Computed values

compound, symmetry, system, method, remark, result
the gas-phase dissociation SiO(OH) → Si(OH) + O, -, -, PBE0-D3(BJ)//ωB97X-D3(BJ), not checked against measurements, BDE(0 K) 5.58 eV
bare β-Si3N4(0001), -, "C atom (in C5H7O2; bonded to 3 H and C; one of 2 alike) of reacted acetylacetone (enol) (split into C5H7O2 (on N and Si) and H (on N)), coverage 0.67 per nm²", HSE06 ΔSCF on r²SCAN+rVV10 geometries, "not checked against measurements; the surface is metastable, as it has a lower form; other products may be lower", ΔEB(C 1s) relative to C bound to 3 H and C (non-H neighbor at 1.49 Å) in the free Hacac molecule -1.16 eV
gas-phase insertion pathway from SiH(CH3)3 + SiH2 to CH3SiH2SiH(CH3)CH3, -, -, CCSD(T)//ωB97X-D3(BJ), -, molar reaction enthalpy ΔrH at T = 298 K -213.4 kJ/mol
"thermal atomic layer deposition of Ru on Ru(0001) using RuH2(PF3)4, O2 and CH3OH, pulsed in that order", -, "doses: 10 Pa for 2 s then 100 Pa for 10 s then 100 Pa for 10 s, with 5 s purges", a mean-field microkinetic model on r²SCAN+rVV10//rev-vdW-DF2 (worse than guessing on published processes), "this model missed its lab check; no growth of Ru, with solid RuO2 favoured; that may be false, as this functional puts deposition too far uphill; the precursor alone deposits more if its residues can form a compound; a gap in growth may be false, as a full layer can jam in the model", net Ru deposition per ALD cycle at 300 °C 0.0067 atoms/nm²; net Ru deposition per ALD cycle at 400 °C 0.00 atoms/nm²
amorphous In-Ga oxide (In:Ga = 3:1), -, "O atom (bonded to 3 In at 2.08 to 2.13 Å), defect-free, quenched sample 2", r²SCAN with semicore states, such values missed their lab check; a learned potential made the glass, C_Q(¹⁷O) 4.92 MHz
"CH2N(ads) → HCN(ads) + H(ads) on Si-terminated RhSi(011) (MnP type, axes b < a < c)", -, -, harmonic transition-state theory on RPBE//rev-vdW-DF2, -, "decadic logarithm of the forward rate coefficient in s⁻¹ at 200 °C 1.4; decadic logarithm of the forward rate coefficient in s⁻¹ at 300 °C 3.3; decadic logarithm of the forward rate coefficient in s⁻¹ at 400 °C 4.6; log10 of the site-normalized backward rate constant in s⁻¹ at unit coverages, 300 °C 7.8"
inward diffusion of C at the Ta(110) surface, -, "1.6 C atoms/nm², from its most stable site up to 2.15 Å deep to that 2.15 to 4.3 Å deep", RPBE + harmonic transition-state theory on rescaled rev-vdW-DF2 geometries and vibrations, -, log10 of the rate coefficient in 1/s at 200 °C -6.5; log10 of the rate coefficient in 1/s at 300 °C -3.1; log10 of the rate coefficient in 1/s at 400 °C -0.7
Pca2₁ HfO2 with an uncompensated oxygen-vacancy concentration of 1.56% of the O sublattice, -, "(001) film at -2% biaxial strain, Hf32O63 cell, uniform polarization reversal with oxygen crossing the cation planes, through Pbcm", r²SCAN, not checked against measurements, "switching barrier Eb 150.8 meV per formula unit; ΔE between final and initial polarization states, E_final − E_initial, with dopants kept on their original sites 0.0 meV per formula unit; ½ΔP on switching, c-axis component 67.5 μC/cm²"
"H-covered Si0.5Ge0.5(001)-2×1, strained to the lattice of Si (−2.0%)", -, "reaction Si3H8(g) + H* → SiH3* + Si2H6(g) (exchange with a surface group; the molecule's Si atom gives one of its own H atoms to the leaving group, and takes the surface's) at a surface Si atom, 2.36 nm² cell", HSE06-D3(BJ)//r²SCAN+rVV10, not checked against measurements; one random arrangement of the alloy, "adsorption energy before reaction, E(adsorbed) − E(separated) -0.68 eV; E(separated products) − E(separated reactants) -0.33 eV; reaction energy to the adsorbed product state, referenced to the separated reactants, before desorption -0.64 eV; desorption energy of the gaseous product 0.30 eV"
YF3(010), -, "reaction Y* + 3 F* + 3 Ga(NMe2)3(g) → Y vacancy + Y(NMe2)3(g) + 3 GaF(NMe2)2(g) at a top Y atom (originally bonded to 8 F), periodic surface cell, 1.66 nm² in area", rev-vdW-DF2//r²SCAN+rVV10, r2SCAN+rVV10 missed its lab check on which materials etch, total reaction energy per atom removed 7.76 eV
a 3-atom Ag cluster on monolayer WSe2, -, unreacted with the surface, r²SCAN+rVV10, this method missed its lab check, energy of the heaped or upright form less the flat-lying form -0.21 eV
FeB-type YNi, Pnma, "r2SCAN structure, axes b < c < a", r²SCAN, -, "(ρ₀λ)_a, constant mean free path 13.7 ×10⁻¹⁶ Ω m²; (ρ₀λ)_b, constant mean free path 11.9 ×10⁻¹⁶ Ω m²; (ρ₀λ)_c, constant mean free path 25.4 ×10⁻¹⁶ Ω m²; ρ×λ figure of merit (constant mean free path, from the isotropic average of the conductivity tensor) 15.3 ×10⁻¹⁶ Ω m²"
(Mg_Al + Hf_Al) pair at the 180° (21-30) DW in wz-AlN, -, "IDB* structure, kink-kink separation 2.5 cells, kink-mediated wall motion using the existing kinks, charge q = 0, defect at (0.333, 0.667, 0) + (-0.667, -0.333, 0) in nonpolar-parent fractional coordinates, areal density 1/(82 Å²) on the wall", HSE06 on r²SCAN+rVV10 geometries, not checked against measurements, "defect binding energy at the domain wall, where positive values favor binding 0.049 eV; magnitude of the energy change of the defect from one domain to the other 0.000 eV"
HCl* → Cl* + H* on Cl-precovered Mo(110) (5.3 Cl atoms/nm²), -, slab area 1.12 × 10⁻¹⁴ cm² per cell, harmonic transition-state theory on rev-vdW-DF2, "this method missed its lab check on clean surfaces' barriers; the layer rearranges into a higher form than its reference, and a lower one may exist; the saddle is mainly another motion than the bond's breaking", "log10 of the site-normalized backward rate constant in s⁻¹ at unit coverages, 300 °C -4.0"
gas-phase dissociative electron attachment e⁻ + Si(allyl)H3 → Si(allyl)H2 + H⁻, -, -, ωB97M-V//ωB97X-D3(BJ), not checked against measurements, reaction threshold energy from thermochemistry at 0 K 3.16 eV
formation of the Zr(SH)⁺/SH⁻ ion pair in electron collisions with free Zr(SH)2 molecules, -, -, ωB97M-V//ωB97X-D3(BJ), not checked against measurements; a ground state's spin is unsure, reaction threshold energy from thermochemistry at 0 K 8.14 eV